Computed values

crystal & system & theory & remark & energy change on filling the oxygen vacancy from ½N$_{2}$ (charge 0 before and -1 after, Fermi level at the conduction band edge, negative if favourable) [eV] \\
\hline
N_O defect in a-Ga-Zn-O (Ga/Zn = 5/1) & averaged over sites & DD-PBE0 & a learned potential made the glass; not checked against measurements, and a related check on crystals missed & -1.22 \\